Calculated properties

* Sn in place of one Si atom in the top plane of the Si-terminated C49-TiSi2(021) surface, axes a < c < b: rev-vdW-DF2 (remark: the real surface would probably be partly covered by its own adatoms) perpendicular height of tin measured from the outermost atoms of the clean surface 0.51 Å, Sn displacement from the ideal lattice site 0.52 Å, minimum Sn–Si interatomic distance 2.71 Å, minimum Sn–Ti interatomic distance 2.98 Å, q$_{Bader}$(Sn) -0.19 e, Δr$_{max}$ (host atoms) 0.14 Å